N on O's site near the interface of amorphous Al2O3 on amorphous InGaZn4O7, 6.4 Å into the amorphous InGaZn4O7 from interface 1 / HISS (remark: one site in one model; shallow levels aren't counted; includes a wider rearrangement of the stack) / lowest-formation-energy charge state with the Fermi level at the valence band edge of amorphous InGaZn$_4$O$_7$ 3 e / q at E$_F$ = E$_{CBM}$ of amorphous InGaZn$_4$O$_7$ -1 e